1. Sr2Al4Te5Se3 in P1: r2SCAN meta-GGA (remark: doubtful) CBM effective mass 0.35 m_0
2. anatase TiO2, biaxially strained by +2% in the (100) plane, cell otherwise fixed: r2SCAN meta-GGA energy difference ΔE with respect to the unstrained lattice 11.14 meV/atom, avg. in-plane stress (+ = tension) 7.882 GPa
3. rhombohedral SnHgSe2 in R3m: DFT-LDA (remark: without LO-TO splitting) ω_max(Γ) 208 cm^-1
4. RbRuF6 in R-3m: r2SCAN meta-GGA magnetization M 0.38 μ_B/atom
5. CoNi3 in P4/mmm: DFT-LDA DOS near EF (about ±0.4 eV) 1.427 states/eV per atom, spin polarisation near the Fermi level -55.10 %, largest local spin magnetic moment μ_spin 1.636 μB; vs lab value: CoNi3 (Fm-3m): ordered moment 1.9 μB (for Co, neutron diffraction)
6. hexagonal RbBrF2 in P63/mmc, (0001) biaxial strain, ε = +2%: DFT-LDA energy difference ΔE with respect to the unstrained lattice 1.097 meV/atom, avg. in-plane stress (+ = tension) 0.361 GPa
7. tetragonal ScRuRh2B in P4/mmm: HSE06 hybrid DFT computed band-gap energy 0.00 eV
8. NaSrP in P-62m: DFT-LDA harmonic average of the effective mass of holes over crystal directions 0.292 m_0
9. monoclinic Al2InBNP3 in Cm: MACE-MPA-0 (machine-learned potential) formation energy per atom -0.32 eV per atom
10. tetragonal MoPt in P4/mmm: DFT (PBEsol) (remark: without LO-TO splitting) ω_max(Γ) 189 cm^-1
11. 2H-VTe2 in P63/mmc: HSE06+D3(BJ) lowest zone-centre optic mode frequency (negative when imaginary) 28.41 cm^-1
12. KLaS2 in R-3m, +3% uniaxial strain along [1-100]: r2SCAN meta-GGA average transverse strain -0.781 %
13. orthorhombic ZrAgInAl in Pmmm: DFT (PBEsol) ν (Hill average) 0.275, speed of sound (longitudinal, polycrystalline) 4.952 km/s, vt (polycrystal) 2.757 km/s, θD from the mean sound velocity 344.1 K
14. Ga5Sb3Te3 in Pmm2: PET-MAD-S 1.6 (machine-learned potential) average volume per atom 30.5 Å³/atom
15. hexagonal CaIrB in P-6m2: r2SCAN meta-GGA bulk resistivity × MFP, c direction 33.97 10⁻¹⁶ Ω m²
16. cubic TiCu3 in Pm-3m, at the lattice parameters of TiPd3: MACE-MPA-0 (machine-learned potential) (remark: without LO-TO splitting) ω_max(Γ) 153 cm^-1
17. orthorhombic Sr2MgAs2 in Cmc21: DFT-LDA (remark: doubtful: it includes the strain energy of another functional's geometry) formation energy per atom -1.10 eV per atom
18. cubic IrCu3 in Pm-3m: SevenNet-0 (machine-learned potential) (remark: without LO-TO splitting) ω_max(Γ) 244 cm^-1
19. trigonal LuAlWO6 in P312: AK13 orientationally averaged electronic relative permittivity εr,∞ 4.089, isotropically averaged refractive index n(λ → ∞) 2.022, double refraction (ne − no) -0.100
20. rhombohedral Cs4SeTe in R-3m: HLE16 CBM effective mass 0.43 m_0
21. hexagonal HfNb2N3 in P-6m2: HSE12s computed band-gap energy 0.00 eV
22. rhombohedral InGa2Al in R-3m: DFT (PBEsol) DOS near EF (about ±0.2 eV) 0.425 states/eV per atom, mean Fermi velocity ⟨vF⟩ 11.82 10⁵ m/s, c11 68.58 GPa, c12 46.30 GPa, c13 50.57 GPa, c33 69.95 GPa
23. trigonal ZrPtS3Te in P3m1, biaxially strained by +1% in the (0001) plane, cell otherwise fixed: HSEsol+SOC computed minimum direct energy gap 1.032 eV
24. hexagonal LuCuCd in P63/mmc: MS0 average volume per atom 19.4 Å³/atom